[HSEsol] YSc₆InN₈ (space group C2/m), ε_[001] = +2.4%, uniaxial: calculated energy gap = 1.35 eV
[HSE06] 2H-WS₂ (space group P6₃/mmc): calculated energy gap = 1.50 eV; vs measured: band gap = 1.4 eV (indirect, bulk)
[rSCAN] HfGeO₄ (space group P4̄m2), using the HfZrO₄ cell parameters: calculated energy gap = 0.42 eV
[LDA] MgGeO₂ (space group Pnma): calculated energy gap = 1.20 eV
[PBEsol+SOC] Sc₂Ga₂As₃N (space group I4/mmm): calculated energy gap = 0.00 eV
[rev-vdW-DF2] SnMoSe4 (space group P-6m2), +2.25% biaxial strain in the (0001) plane, other dimensions held: calculated energy gap = 0.00 eV
[LDA] CdHgI₄, sheet: calculated energy gap = 1.39 eV
[mBJ] Mg₂CdZnO₄ (space group Pm), +3.38% shear deformation between [001] and [010]: calculated energy gap = 2.84 eV
[PBE+SOC] AgAu3Se2 (space group R-3m): calculated energy gap = 0.00 eV
[PBE0] wurtzite MgS (space group P63mc): calculated energy gap = 5.15 eV
[HSE06@PBE] GeSiO₄ (space group P4̄2₁m), ε_[001] = +0.5%, uniaxial: calculated energy gap = 4.90 eV
[LDA] BAl₅N₅P (space group P3m1): calculated energy gap = 1.49 eV